Simulation summary

Q: What does DD-r²SCANH with spin-orbit coupling give for NbAsO4 (Pna21, No. 33)?
A: The minimum direct energy gap less the fundamental gap with the dielectric-dependent hybrid DD-r²SCANH is 0.05 eV.

Task: estimate the DD-r²SCANH with spin-orbit coupling result for Na2SbAsSe4 (P1, No. 1).
Answer: minimum direct energy gap less the fundamental gap with the dielectric-dependent hybrid DD-r²SCANH 0.00 eV

Task: estimate the DD-r²SCANH with spin-orbit coupling result for zinc metaborate (I-4, No. 82).
Answer: minimum direct energy gap less the fundamental gap with the dielectric-dependent hybrid DD-r²SCANH 0.35 eV

Q: What does DD-r²SCANH with spin-orbit coupling give for rubidium tantalate (Fd-3m, No. 227)?
A: The minimum direct energy gap less the fundamental gap with the dielectric-dependent hybrid DD-r²SCANH is 0.12 eV.

Task: estimate the DD-r²SCANH with spin-orbit coupling result for GaSbSe3 (R3m, No. 160).
Answer: minimum direct energy gap less the fundamental gap with the dielectric-dependent hybrid DD-r²SCANH 0.14 eV

Q: What does DD-r²SCANH with spin-orbit coupling give for M-yttrium tantalate?
A: The minimum direct energy gap less the fundamental gap with the dielectric-dependent hybrid DD-r²SCANH is 0.16 eV.

Q: What does DD-r²SCANH with spin-orbit coupling give for AlSbSe3 (Cmc21)?
A: The minimum direct energy gap less the fundamental gap with the dielectric-dependent hybrid DD-r²SCANH is 0.17 eV.

Q: What does DD-r²SCANH with spin-orbit coupling give for Be2ZnTe3 (I-4m2, No. 119)?
A: The minimum direct energy gap less the fundamental gap with the dielectric-dependent hybrid DD-r²SCANH is 0.05 eV.

Task: estimate the DD-r²SCANH result for zinc-blende beryllium oxide.
Answer: minimum direct energy gap less the fundamental gap with the dielectric-dependent hybrid DD-r²SCANH 0.91 eV

Task: estimate the DD-r²SCANH with spin-orbit coupling result for rubidium germanium iodide (R3m, No. 160).
Answer: minimum direct energy gap less the fundamental gap with the dielectric-dependent hybrid DD-r²SCANH 0.14 eV

Q: What does DD-r²SCANH with spin-orbit coupling give for MgBaTe2O7 (Ama2, No. 40)?
A: The minimum direct energy gap less the fundamental gap with the dielectric-dependent hybrid DD-r²SCANH is 0.02 eV.

Task: estimate the DD-r²SCANH with spin-orbit coupling result for Sr3BaCs4As4O12 (P1, No. 1).
Answer: minimum direct energy gap less the fundamental gap with the dielectric-dependent hybrid DD-r²SCANH 0.08 eV

Task: estimate the DD-r²SCANH with spin-orbit coupling result for spinel MgRh2O4 (Fd-3m).
Answer: minimum direct energy gap less the fundamental gap with the dielectric-dependent hybrid DD-r²SCANH 0.00 eV

Task: estimate the DD-r²SCANH with spin-orbit coupling result for GaZnPS (R3m, No. 160).
Answer: minimum direct energy gap less the fundamental gap with the dielectric-dependent hybrid DD-r²SCANH 0.13 eV

Q: What does DD-r²SCANH give for lithium calcium phosphate (P31c, No. 159)?
A: The minimum direct energy gap less the fundamental gap with the dielectric-dependent hybrid DD-r²SCANH is 0.00 eV.

Q: What does DD-r²SCANH give for nitrosonium hexafluorophosphate (P1, No. 1)?
A: The minimum direct energy gap less the fundamental gap with the dielectric-dependent hybrid DD-r²SCANH is 0.07 eV.

Q: What does DD-r²SCANH with spin-orbit coupling give for GaBeNS (R3m, No. 160)?
A: The minimum direct energy gap less the fundamental gap with the dielectric-dependent hybrid DD-r²SCANH is 0.00 eV.

Q: What does DD-r²SCANH with spin-orbit coupling give for chalcopyrite zinc silicon arsenide (I-42d, No. 122)?
A: The minimum direct energy gap less the fundamental gap with the dielectric-dependent hybrid DD-r²SCANH is 0.00 eV.

Q: What does DD-r²SCANH with spin-orbit coupling give for AlBe2CuS4 (I-4, No. 82)?
A: The minimum direct energy gap less the fundamental gap with the dielectric-dependent hybrid DD-r²SCANH is 0.00 eV.

Task: estimate the DD-r²SCANH with spin-orbit coupling result for ReK2N3 (Cmcm, No. 63).
Answer: minimum direct energy gap less the fundamental gap with the dielectric-dependent hybrid DD-r²SCANH 0.11 eV

Task: estimate the DD-r²SCANH with spin-orbit coupling result for CuRbTeS3 (Pmn21, No. 31).
Answer: minimum direct energy gap less the fundamental gap with the dielectric-dependent hybrid DD-r²SCANH 0.02 eV

Q: What does DD-r²SCANH with spin-orbit coupling give for beta-yttrium disilicate?
A: The minimum direct energy gap less the fundamental gap with the dielectric-dependent hybrid DD-r²SCANH is 0.00 eV.

Task: estimate the DD-r²SCANH with spin-orbit coupling result for BeMoO4 (I-4).
Answer: minimum direct energy gap less the fundamental gap with the dielectric-dependent hybrid DD-r²SCANH 0.18 eV

Q: What does DD-r²SCANH with spin-orbit coupling give for Zr3SnO8 (I-42m)?
A: The minimum direct energy gap less the fundamental gap with the dielectric-dependent hybrid DD-r²SCANH is 0.08 eV.